Calculated properties

r²SCAN, from the Fermi surface predicts that Cd2GaC (P-31m) has an average plasma frequency of 4.33 eV.
r2SCAN gives MgCo2Ti9I6 (Pmm2) a volume of 27.3 A^3/atom.
r²SCAN+rVV10 gives SnSbSe3 (P2_1/m) a G of 9 GPa and a Young's modulus of 26 GPa.
r²SCAN+rVV10 gives ZnGe2B12 (Pnma) a volume of 9.5 A^3/atom.
r2SCAN gives Mg7SiN6 (Ibam) a volume of 11.3 A^3/atom.
r2SCAN gives Ca3LaIr (Cmcm) a principal plasma energy ratio ħω_p,mid/ħω_p,max of 0.99, a solar absorption efficiency of a flat surface of 40 %, a visible light transmittance of a film 10 nm thick of 45 %, a Q_LSP (−ε′/ε″) at 633 nm of 0.57, a R at 633 nm of 58 % and a reflectivity difference ΔR between polarisations at λ = 633 nm of 10 points.
r2SCAN predicts that Na4SrBi2 (Fd-3m) has a calculated EP at the smallest direct gap of 10.93 eV.
r2SCAN predicts that NaAl4W3Re4O27 (Pmc2_1) has a formation energy of -2.31 eV per atom.
r²SCAN+rVV10 gives NaGe3P3 (Pmc21) a net spin moment of 0.00 μ_B/atom.
r2SCAN predicts that Cu4CdZnO8 (F-43m) has a volume of 10.7 A^3/atom.
r²SCAN+rVV10 gives Pd2Te3 (R-3m) a ρ of 8.39 g cm⁻³, an energy above the convex hull of competing phases of 21 meV/atom, a cohesive energy of 3.62 eV per atom and a density of states at the Fermi level of 0.35 per eV per atom.
HSE06 gives ZrSnO4 (P2/c) a calculated electronic band gap of 5.30 eV.
r²SCAN+U gives Cs4RbTl3Ni8Cr12O48 (R3) a calculated electronic band gap of 2.78 eV.
r²SCAN+U predicts that Ta2V4O9 (P-3c1) has a ρ of 7.03 g cm⁻³ and an energy above the convex hull of competing phases of -9 meV/atom.
a model fitted to full electron-phonon transport (PBEsol, on bands fitted to HSE06's, with spin-orbit coupling) gives B3 BeSe (carriers: holes) an optimal orientation-averaged p-type S²σ from a model fitted to full e-ph matrix elements of 23 μW/(cm K²).
r2SCAN gives a Ca2GaAlO5(1 1 0) slab (Ima2) an E_surf of 1.46 J m-2.